DFT results

Crystal & Space group & Case & Method & Remark & Substitutional energy [eV] \\
\hline
trigonal ordered Ba₀.₂₅Ca₀.₇₅Al₂ & P3m1, No. 156 & Sc substitutional on Ca (Sc_Ca) (next to 12 Al, 3 Ba and 1 Ca), sublattice concentration 1/9 & HSE & doubtful: it includes the strain energy of another functional's geometry & 0.10 \\
Pd2P2O7 & C2/c & Ga substituting for Pd (site 2 of 2), 1 in 8 & PET-OMat-S (machine-learned potential) & - & -2.50 \\
monoclinic Ag₅AuY₆ & P2/m, No. 10 & Ca substitutional on Y (Ca_Y) (14-fold site), sublattice concentration 1/12 & MACE-MPA-0 (machine-learned potential) & - & 0.02 \\
monoclinic ZnTiSc₂N & P2/m, No. 10 & Ga substitutional on Zn (Ga_Zn), sublattice concentration 1/6 & GGA-PBEsol & - & -0.97 \\
Ti3GaN2 & P63/mmc & C substituting for N, 1 in 16 & HSE & - & 1.29 \\
trigonal Al₅InP₃Sb₃ & P3m1, No. 156 & Cd substitutional on In (Cd_In), sublattice concentration 1/4 & HSE & doubtful: it includes the strain energy of another functional's geometry & 0.10 \\
tetragonal Pt₆MnY & P4/mmm, No. 123 & Cu substitutional on Pt (Cu_Pt) (next to 4 Mn and 8 Pt), sublattice concentration 1/24 & GGA-PBEsol & - & 0.27 \\
tetragonal triiron aluminide & P4/mmm, No. 123 & Cu substitutional on Fe (Cu_Fe) (next to 4 Al and 10 Fe), sublattice concentration 1/24 & SevenNet-l3i5 (machine-learned potential) & - & 0.02 \\
kesterite CZTS & - & Bi substitutional on Cu (Bi_Cu) (site 1 of 2), sublattice concentration 1/10 & GGA-PBEsol & - & 2.62 \\
tetragonal NiPd₂Pt₂Co₃ & P4̄m2, No. 115 & Cu substitutional on Pd (Cu_Pd), sublattice concentration 1/8 & r2SCAN+rVV10 & - & 0.26 \\
rhombohedral Ni₃RuSi₄ & R3, No. 146 & Ge substitutional on Si (Ge_Si) (next to 6 Ni, 1 Ru and 6 Si), sublattice concentration 1/16 & r²SCAN & - & 0.74 \\
epsilon-titanium monoxide & - & Mg substitutional on Ti (Mg_Ti) (6-fold site), sublattice concentration 1/18 & GGA-PBEsol & - & 0.91 \\
monoclinic Li₄SeO₅ & C2/c, No. 15 & vanadium substitutional on Se, sublattice concentration 1/4 & HSE & doubtful: it includes the strain energy of another functional's geometry & -4.31 \\
monoclinic Cu₄Sc₃Si₄ & C2/m, No. 12 & Ge substitutional on Si (Ge_Si) (3-fold site), sublattice concentration 1/12 & SevenNet-0 (machine-learned potential) & - & 0.05 \\
brownmillerite dicalcium aluminate & - & Co substitutional on Ca (Co_Ca), sublattice concentration 1/8 & GGA-PBEsol & - & 6.13 \\
monoclinic Ni₄Hf₃Ge₂Si₂ & C2/m, No. 12 & Ga substitutional on Si (Ga_Si), sublattice concentration 1/6 & HSE & - & 0.84 \\
orthorhombic ordered LaP₀.₇₅Sb₀.₂₅ & Pmmm, No. 47 & Ge substitutional on P (Ge_P) (site 2 of 2), sublattice concentration 1/12 & GGA-PBEsol & - & 1.92 \\
B-type Sc2O3 & C2/m & Se substituting for O (site 3 of 5), 1 in 27 & HSE & - & 5.63 \\
tetragonal Pd₂CaGeSi & I4mm, No. 107 & Sn substitutional on Si (Sn_Si), sublattice concentration 1/5 & SG4 & - & 0.59 \\
tetragonal Al₃CuAg₂W₂ & P4mm, No. 99 & Ti substitutional on W (Ti_W) (next to 4 Ag, 4 Al and 4 Cu), sublattice concentration 1/8 & GAM & doubtful: it includes the strain energy of another functional's geometry & -1.73 \\
cubic Pt₇Mg & Fm3̄m, No. 225 & Cu substitutional on Pt (Cu_Pt) (next to 12 Pt), sublattice concentration 1/28 & HSE & - & -0.19 \\
monoclinic Sn₅Ge₂Si₅ & Pm, No. 6 & Pb substitutional on Sn (Pb_Sn) (next to 1 Ge and 3 Sn), sublattice concentration 1/10 & HSE & doubtful: it includes the strain energy of another functional's geometry & 0.59 \\
tetragonal cadmium silicon phosphide & I4̄2d, No. 122 & Na substitutional on Cd (Na_Cd), sublattice concentration 1/8 & HSE & doubtful: it includes the strain energy of another functional's geometry & 1.39 \\
orthorhombic cadmium stannate & - & Tl substitutional on Cd (Tl_Cd), sublattice concentration 1/8 & r²SCAN & - & 1.82 \\
Ta7Mo & Pmmm & V substituting for Ta (site 4 of 5), 1 in 28 & r2SCAN+SOC & doubtful: it includes the strain energy of another functional's geometry & 0.27 \\
orthorhombic ReMo₂NbS₈ & Pmm2, No. 25 & I substitutional on S (I_S) (next to 1 Mo and 2 Nb), sublattice concentration 1/16 & optB88-vdW & doubtful: it includes the strain energy of another functional's geometry & 0.98 \\
orthorhombic ordered Al₀.₅Ga₀.₅ & Amm2, No. 38 & Mg substitutional on Al (Mg_Al) (next to 8 Al and 2 Ga), sublattice concentration 1/15 & r²SCAN & - & 0.00 \\
cubic barium disilicide & - & Ge substitutional on Si (Ge_Si), sublattice concentration 1/32 & r²SCAN & - & -0.19 \\
tetragonal Cu₃RhMg₄ & P4/mmm, No. 123 & Fe substitutional on Rh (Fe_Rh), sublattice concentration 1/4 & DFT-LDA & doubtful: it includes the strain energy of another functional's geometry & 2.25 \\
Mg4IrRhGe2 & P-6m2 & Si substituting for Ge (next to 3 Ir), 1 in 8 & GGA-PBEsol & - & -0.44 \\
Zn2In3 & P63/mmc & Cd substituting for In (10-fold site), 1 in 18 & HSE & - & 0.14 \\
monoclinic Ni₅Pd₂PtGe₈ & Pm, No. 6 & Ru substitutional on Pd (Ru_Pd) (next to 6 Ge, 2 Ni and 2 Pt), sublattice concentration 1/4 & vdW-DF3-opt2 & doubtful: it includes the strain energy of another functional's geometry & 0.39 \\